Calculated properties

Task: estimate the ωB97X-D3(BJ) result for gaseous SiH3(OAc)⁻ (doublet, anion of: (acetato)silane) (remark: the ion is at best metastable).
Answer: Hirshfeld spin population on the acetato ligand 0.95